{"compound": "V5Ge", "space_group": "Cmmm", "system": "on the lattice of V5Sn", "method": "r²SCAN", "density of states within about 0.2 eV of the Fermi level [states/eV per atom]": 0.888}
{"compound": "monoclinic IrAgCu2", "space_group": "P2/m", "method": "WC", "density of states within about 0.2 eV of the Fermi level [states/eV per atom]": 0.718, "mean Fermi velocity [10⁵ m/s]": 3.804}
{"compound": "tetragonal HfCuSi2", "space_group": "P4/nmm", "system": "+2.4% biaxial strain in (001), no Poisson relaxation", "method": "MGGAC", "density of states within about 0.2 eV of the Fermi level [states/eV per atom]": 0.395}
{"compound": "rhombohedral CuInTe2", "space_group": "R3m", "method": "GGA-PBEsol", "density of states within about 0.2 eV of the Fermi level [states/eV per atom]": 0.134, "shear modulus (Hill average) [GPa]": 17.60, "Young's modulus (Hill average) [GPa]": 47.18, "elastic constant C11 [GPa]": 76.77, "elastic constant C12 [GPa]": 40.42, "elastic constant C13 [GPa]": 29.74, "experiment": "CuInTe2 (chalcopyrite, I-42d): Young's modulus = 64 GPa (ultrasound)"}